Simulation summary

tetragonal intermetallic Mg4IrCu3 in P4/mmm, neutral copper antisite on the iridium site (Cu_{Ir}), 32-site supercell, all Δμ = 0 relative to the elemental phases; r2SCAN-L (remark: doubtful: it includes the strain energy of another functional's geometry); formation enthalpy 0.75 eV
Cd3Zn3S4Se2 in P1, neutral Cd vacancy (next to 2 S and 2 Se), 36-atom cell, from the pure elements; r2SCAN+rVV10 (remark: doubtful: it includes the strain energy of another functional's geometry); formation enthalpy 4.00 eV
TaRu2Rh in P4/mmm, neutral Rh-on-Ta antisite, 32-atom cell, from the pure elements; BEEF-vdW (remark: doubtful: it includes the strain energy of another functional's geometry); formation enthalpy 1.74 eV
PdPtGe in P63mc, neutral Pd vacancy, 36-atom cell, from the pure elements; DFT (PBEsol); formation enthalpy 1.07 eV
orthorhombic In7As5Sb2 in Immm, neutral arsenic monovacancy (V_{As}) (site 1 of 3), 28-site supercell, all Δμ = 0 relative to the elemental phases; DFT (LDA) (remark: doubtful: it includes the strain energy of another functional's geometry); formation enthalpy 0.18 eV
MgZn4 in C2/m, neutral Zn vacancy, 30-atom cell, Zn-rich; DFT (PBEsol) (remark: doubtful); formation enthalpy 0.48 eV
rhombohedral cesium rubidium copper antimonide (Cs3Rb2CuSb2) in R-3m, neutral cesium monovacancy (V_{Cs}) (next to 2 Cs, 6 Rb and 6 Sb), 32-site supercell, all Δμ = 0 relative to the elemental phases; DFT (PBEsol); formation enthalpy 0.76 eV
rhombohedral Pb2AsI in R3m, neutral native arsenic interstitial (As_{i}), 28-site supercell, all Δμ = 0 relative to the elemental phases; PET-MAD-S 1.6 (machine-learned potential); formation enthalpy 1.08 eV
V2NiAu in P4/mmm, neutral V-on-Ni antisite, 32-atom cell, from the pure elements; PET-OMat-S (machine-learned potential); formation enthalpy 0.60 eV
W2AgCuAl8 in P312, neutral W vacancy (next to 9 Al and 3 Cu), 36-atom cell, from the pure elements; MACE-MPA-0 (machine-learned potential); formation enthalpy 1.51 eV
cubic chromium gallium selenide (Cr2GaSe4) in Fd-3m, neutral native selenium interstitial (Se_{i}), 28-site supercell, all Δμ = 0 relative to the elemental phases; MS-PBEl (remark: doubtful: it includes the strain energy of another functional's geometry); formation enthalpy 2.70 eV
ScIn4AlN6 in C2, neutral N vacancy (next to 1 Al and 3 In), 36-atom cell, from the pure elements; DFT (r2SCAN); formation enthalpy 2.44 eV
rhombohedral barium magnesium lanthanum selenide (Ba3MgLa3Se8) in R-3m, neutral barium monovacancy (V_{Ba}), 30-site supercell, all Δμ = 0 relative to the elemental phases; DFT (PBEsol); formation enthalpy 2.87 eV
monoclinic indium gallium aluminum phosphide (In4Ga3AlP8) in Pm, neutral phosphorus monovacancy (V_{P}) (site 4 of 8), 32-site supercell, all Δμ = 0 relative to the elemental phases; DFT (PBEsol); formation enthalpy 2.43 eV
Ba5Al6 in P-6m2, neutral Ba vacancy (16-fold site), 33-atom cell, Al-rich; hybrid DFT (HSE06) (remark: doubtful: it includes the strain energy of another functional's geometry); formation enthalpy 1.00 eV
tetragonal intermetallic V6MoFe in P4/mmm, neutral iron antisite on the vanadium site (Fe_{V}) (site 2 of 3), 32-site supercell, all Δμ = 0 relative to the elemental phases; MACE-MPA-0 (machine-learned potential); formation enthalpy -0.16 eV